{"compound": "trigonal Rb3NaW2O8", "space_group": "P-3m1, no. 164", "system": "H atom occupying an O lattice site (2-fold site), 1 out of 16", "method": "r2SCAN+D3(BJ)-ATM", "remark": "doubtful: it includes the strain energy of another functional's geometry", "substitution energy [eV]": 5.18}
{"compound": "orthorhombic RuRh5Al6", "space_group": "Immm, no. 71", "system": "Ge atom occupying an Al lattice site (next to 6 Rh and 2 Ru), 1 out of 12", "method": "HSE06", "remark": "doubtful", "substitution energy [eV]": 1.67}